First-principles data

At the TASK level, Li$_5$HF$_4$ (R$\bar{3}$m) shows a hole mass (harmonic mean over directions) of 1.787 m_e.

According to MACE-MPA-0 (machine-learned potential), stannite Cu$_2$HgGeS$_4$ (-1.5% [110] uniaxial strain) (remark: without LO-TO splitting) has a highest zone-center phonon of 330 cm-1.

At the mBJ level, NaLi2MoF6 (R-3) (+3% uniaxial strain along [0001], other dimensions held) shows a calculated band gap of 4.64 eV.

At the GGA-PBEsol level, Ag$_2$CdSiSSe$_3$ (Cm) shows a formation energy of -0.35 eV/atom.

At the r²SCAN level, Al$_2$BiSbO$_8$ (Cmmm) shows a formation energy of -2.07 eV/atom.

According to HISS, TaNb$_2$WP$_4$ (Pmm2) has a calculated band gap of 0.00 eV.

According to HISS, zinc blende BeSe (F$\bar{4}$3m) has a calculated band gap of 3.88 eV. In the lab, it shows a band gap of 4.2 eV.

According to r²SCAN, Co4Al3Ge (P4/mmm) (-3% biaxial strain in the (001) plane) (remark: doubtful) has a volume of 11.1 Å³/atom.

At the r²SCAN level, K2AuBr3Cl (Amm2) shows a volume of 33.0 Å³/atom.

At the WC level, Ca$_2$PdAu (Fm$\bar{3}$m) ((110) in-plane biaxial strain of +1%) shows a density of states within about 0.2 eV of the Fermi level of 0.462 states/eV per atom and a mean Fermi velocity of 6.865 10⁵ m/s.

At the r²SCAN level, Ba$_2$ZrTiN$_4$ (P4mm) (+2.4% biaxial strain parallel to (001), zero out-of-plane strain) shows a calculated band gap of 1.22 eV.

According to PET-OMat-S (machine-learned potential), Ba$_3$FeBi$_2$O$_9$ (P$\bar{3}$m1) (under 3 GPa) has a lowest optical phonon at the zone centre (negative if imaginary) of 55.52 cm⁻¹.